Simulation summary

- cubic Pb2LuNbO6: PBE+rVV10L calculated Eg^dir 2.384 eV
- tetragonal Mg2CdSnO4 (magnesium cadmium tin oxide) (P4mm, No. 99): LDA calculated Eg^dir 0.974 eV
- Mg2CdZn2Te5 (Imm2), +0.75% biaxial strain in the (010) plane: r2SCAN calculated Eg^dir 1.845 eV
- monoclinic WMoS2Te2 (Cm, No. 8), +1.5% biaxial (100) strain at constant perpendicular cell length: HSE06@PBE calculated Eg^dir 1.389 eV